Simulation summary

Crystal & Symmetry & Case & Theory & Remark & Surface formation energy [J m⁻²] & expt. \\
\hline
rock-salt CHf & Fm$\bar{3}$m, cubic & (001) surface, film 20.9 angstroms in thickness & PET-OMAD-S (machine-learned potential) & - & 1.91 & CHf (phase not stated): mean surface energy 2.13 J/m² (1723 K, multiphase equilibrium) \\
rutile O$_{2}$Ti & - & (100) surface, film 6.9 angstroms in thickness & DFT (PBE) & - & 0.73 & O2Ti (rutile, P42/mnm): mean surface energy 2.2 J/m² (surface enthalpy) \\
TaW & Cmmm, orthorhombic & (010) surface, film 11.4 angstroms in thickness & DFT (PBEsol) & - & 3.00 & - \\
CdSSeZn & P3m1, trigonal & (11$\bar{2}$0) surface, film 8.2 angstroms in thickness & r2SCAN meta-GGA & doubtful: it includes the strain energy of another functional's geometry & 0.26 & - \\
CHf$_{4}$N$_{2}$ & I4/mmm, tetragonal & (100) surface, film 8.9 angstroms in thickness & r2SCAN meta-GGA & doubtful: it includes the strain energy of another functional's geometry & 1.69 & - \\
HfN$_{2}$W & P$\bar{6}$m2, hexagonal & (11$\bar{2}$0) surface, film 5.5 angstroms in thickness & DFT-LDA & doubtful: it includes the strain energy of another functional's geometry & 1.26 & - \\
thortveitite-type As$_{2}$Mg$_{2}$O$_{7}$ & - & (110) surface, film 10.3 angstroms in thickness & MACE-MPA-0 (machine-learned potential) & - & 0.45 & - \\
WMo4 & Fmmm & (010) surface, 6.7 Å film & DFT (PBEsol) & - & 3.29 & - \\
delta′-NTi$_{2}$ & - & (001) surface, film 6.6 angstroms in thickness & SevenNet-0 (machine-learned potential) & - & 1.89 & - \\
CuSe & F$\bar{4}$3m, cubic & (110) surface, film 7.6 angstroms in thickness & DFT (PBEsol) & - & 0.51 & - \\
Si$_{4}$TiZr & P2$_{1}$/m, monoclinic & (010) surface, film 3.6 angstroms in thickness & DFT (PBEsol) & doubtful: it includes the strain energy of another functional's geometry & 1.82 & - \\
AgHfRbTe$_{3}$ & P2$_{1}$/m, monoclinic & (010) surface, film 12.5 angstroms in thickness & MACE-MPA-0+D3(BJ) (machine-learned potential) & - & 0.52 & - \\